First-principles data

Ge3Se4 in C2/m; r²SCAN+rVV10; Wulff shape elongation: 1.08; particle flatness (Wulff model): 1.17; percentage area of the main crystallographic form in the equilibrium habit: 26 %; weighted surface energy of the Wulff shape: 0.30 J m⁻²; ΔE_f (5 nm particle): -0.105 eV atom⁻¹; sphericity of the equilibrium crystal shape: 0.91
Li-Rh-In compound LiRh5In6 in Pmmn, (001) slab; DFT-r2SCAN; r2SCAN molecular adsorption energy of H2: -0.06 eV
lithium zinc silicide LiZnSi in P-6m2; DFT-r2SCAN; average formation energy E_f for a vacancy set: 1.10 eV
AlSi3C3N in P3m1, (0001) slab; DFT-r2SCAN (remark: may be polar); γ_surf: 3.82 J m⁻²
Sc3ZrC2NH2 in R3m; DFT-r2SCAN; density ρ: 4.31 g/cm³; energy relative to competing phases: 30 meV atom⁻¹; E_coh: 5.81 eV atom⁻¹; density of states at the Fermi energy: 0.13 per eV per atom
Mg-Pd-In compound Mg2Pd2In in P4/mbm; DFT-r2SCAN; total magnetic moment per atom: 0.00 μB per atom
zinc beryllium selenide ZnBeSe2 in Pmc21; r²SCAN+rVV10; density ρ: 4.91 g/cm³; energy relative to competing phases: 22 meV atom⁻¹; E_coh: 3.61 eV atom⁻¹
zinc thorium selenide ZnThSe3 in Cmcm; DFT-r2SCAN; G: 31 GPa; elastic modulus: 83 GPa